At the r2SCAN level, CuGaSnSe₄ [I4̄, #82] shows a crystallographic density D_x of 5.36 g/cc, an energy relative to competing phases of 7 meV atom⁻¹ and a cohesive energy of the solid of 3.38 eV per atom. Measurements on CuGaSnSe4 (tetragonal) find a density of 5.49 g/cm³ (experimental).